| Formula | Case | Method | Remark | Average length of the N–Al bonds anchoring the molecules to the surface [angstrom] | Average Bader charge on each molecule's largest adsorbed fragment [e] | Change in surface dipole moment per simulation cell from the uninhibited surface (positive when its positive end faces outward) [e Å] |
|---|---|---|---|---|---|---|
| a-Al$_2$O$_3$ with an OH site density of 7.2 sites/nm² | inhibitor layer of imidazole (bound by imidazole → imidazole*), 1.11 nm² periodic slab, molecular surface concentration 0.9 nm⁻² | r²SCAN+rVV10 | one patch of a glass that a learned potential made; the slab has a lower form | 2.00 | 0.02 | 0.80 |